DFT results

compound; space group; system; method; surface formation energy [J/m²]
(112̄0)-oriented La₂NiCuGe₂ surface; P6̄m2; 8.3 Å film; DFT-PBEsol; 1.40